Computed values

Calculations on Pb2Hf2Ge11O30 in P-31m with r2SCAN+rVV10 yield a signed distance to the hull of all other phases (positive above) of 42 meV atom⁻¹. Calculations on orthorhombic barium metavanadate in #60 with r2SCAN yield a signed distance to the hull of all other phases (positive above) of 57 meV atom⁻¹. With r2SCANh, we obtain for Sr23CePoTe7O48 in P-1 a signed distance to the hull of all other phases (positive above) of 29 meV atom⁻¹. Calculations on Li3CuMgBeAl4Se2S8 in P1 with r2SCAN yield a signed distance to the hull of all other phases (positive above) of 33 meV atom⁻¹. With r2SCAN, we obtain for tetragonal AlInRhZr7 in #123 a signed distance to the hull of all other phases (positive above) of 29 meV atom⁻¹ and a total DOS at the Fermi energy of 0.66 per eV per atom. Calculations on triclinic V7TaAl6Ga3Zn14CuN32 in #1 with r2SCAN yield a signed distance to the hull of all other phases (positive above) of 24 meV atom⁻¹. With r2SCAN, we obtain for hexagonal Au2Ti4SiC2 in #194 a signed distance to the hull of all other phases (positive above) of 38 meV atom⁻¹ and a total DOS at the Fermi energy of 0.41 per eV per atom. Calculations on Fe2Co4NiAl3 in R-3m with r2SCAN yield a signed distance to the hull of all other phases (positive above) of 2 meV atom⁻¹ and a total DOS at the Fermi energy of 0.17 per eV per atom. Calculations on CsY3Zr5N9 in P3m1 with r2SCAN+rVV10 yield a signed distance to the hull of all other phases (positive above) of 34 meV atom⁻¹ and a total DOS at the Fermi energy of 0.19 per eV per atom. Calculations on hexagonal Au17OsZr36C18 in #187 with r2SCAN (remark: with spin-orbit coupling) yield a signed distance to the hull of all other phases (positive above) of 101 meV atom⁻¹. Calculations on SrMo4Re2Se8 in P-1 with r2SCAN (remark: with spin-orbit coupling) yield a signed distance to the hull of all other phases (positive above) of 32 meV atom⁻¹. Calculations on hexagonal Be2Pd3Th in #191 with r2SCAN (remark: with spin-orbit coupling) yield a signed distance to the hull of all other phases (positive above) of 33 meV atom⁻¹. Calculations on rhombohedral ZrMg2PbO6 in #148 with r2SCAN (remark: with spin-orbit coupling) yield a signed distance to the hull of all other phases (positive above) of 52 meV atom⁻¹. Calculations on orthorhombic Rb2GeO3 in #36 with r2SCAN yield a signed distance to the hull of all other phases (positive above) of 26 meV atom⁻¹. Calculations on trigonal In13Cd2Ag3Ni6 in #156 with r2SCAN yield a signed distance to the hull of all other phases (positive above) of 34 meV atom⁻¹ and a total DOS at the Fermi energy of 0.32 per eV per atom. Calculations on triclinic Al5Mg3BiTe9 in #1 with r2SCAN+rVV10 yield a signed distance to the hull of all other phases (positive above) of 18 meV atom⁻¹ and a cohesive energy of 3.37 eV atom⁻¹. Calculations on KBa3Sr4Ir4Ta4O24 in P-43m with r2SCAN yield a signed distance to the hull of all other phases (positive above) of 26 meV atom⁻¹ and a total DOS at the Fermi energy of 0.34 per eV per atom. With r2SCAN, we obtain for tetragonal HgY7La2N9 in #123 (remark: with spin-orbit coupling) a signed distance to the hull of all other phases (positive above) of 41 meV atom⁻¹. With r2SCAN, we obtain for Ti4Pt2B9 in P3m1 a signed distance to the hull of all other phases (positive above) of 82 meV atom⁻¹, a cohesive energy of 6.59 eV atom⁻¹ and a total DOS at the Fermi energy of 0.27 per eV per atom. With r2SCAN, we obtain for Zn47Cr15Zr2N64 in Cm a signed distance to the hull of all other phases (positive above) of 20 meV atom⁻¹. With r2SCAN, we obtain for monoclinic niobium dioxide in #14 a signed distance to the hull of all other phases (positive above) of 53 meV atom⁻¹ and a total DOS at the Fermi energy of 0.07 per eV per atom. With r2SCAN+rVV10, we obtain for Ba2PdH4 in Pnma a signed distance to the hull of all other phases (positive above) of 44 meV atom⁻¹. Calculations on trigonal Al2Ga3Sc in #164 with r2SCAN yield a signed distance to the hull of all other phases (positive above) of 60 meV atom⁻¹. Calculations on rhombohedral Pt4K in #166 with r2SCAN (remark: with spin-orbit coupling) yield a signed distance to the hull of all other phases (positive above) of 56 meV atom⁻¹. Calculations on monoclinic Sr6Pb12O4H4S15Br2 in #12 with vdW-DF3-opt2 yield a signed distance to the hull of all other phases (positive above) of 21 meV atom⁻¹. With r2SCAN+rVV10, we obtain for monoclinic MgLaSiO4F in #15 a signed distance to the hull of all other phases (positive above) of -12 meV atom⁻¹. Calculations on monoclinic Sn4Nb6Hf4MgC8 in #10 with r2SCAN yield a signed distance to the hull of all other phases (positive above) of 26 meV atom⁻¹ and a total DOS at the Fermi energy of 0.21 per eV per atom. Calculations on orthorhombic CsCd2F5·2H2O in #71 with r2SCAN+rVV10 yield a signed distance to the hull of all other phases (positive above) of 21 meV atom⁻¹. With r2SCAN+rVV10, we obtain for tetragonal In2Mg13PbAg4Te20 in #82 a signed distance to the hull of all other phases (positive above) of 40 meV atom⁻¹. With r2SCAN, we obtain for orthorhombic tantalum hemicarbide in #64 a signed distance to the hull of all other phases (positive above) of 43 meV atom⁻¹. Calculations on Mg3VO4 in Pm-3m with r2SCAN+U yield a signed distance to the hull of all other phases (positive above) of 18 meV atom⁻¹. Calculations on triclinic Mn7Mg8CuO24 in #2 with r2SCAN+U yield a signed distance to the hull of all other phases (positive above) of 53 meV atom⁻¹ and a total DOS at the Fermi energy of 0.22 per eV per atom.